With DFT-r2SCAN, we obtain for the (010) surface of FrHPo [Amm2] (12.5 Å film) (remark: doubtful) a specific surface energy of 0.13 J/m2. Calculations on a neutral Mg vacancy in MgPd4In3 [I4/mmm] (32-atom cell, from the pure elements) with r2SCAN+D3(BJ)-ATM yield an E_f of 2.27 eV. Calculations on the (100) surface of monoclinic MgPt₂Si₂ [C2/m] (slab thickness = 9.9 Å) with r2SCAN-L (remark: doubtful: it includes the strain energy of another functional's geometry) yield a specific surface energy of 1.25 J/m2. Calculations on the (010) surface of KSr2RuO5 [Immm] (9.1 Å film) with MACE-MPA-0 (machine-learned potential) (remark: not the ground state) yield a specific surface energy of 0.86 J/m2.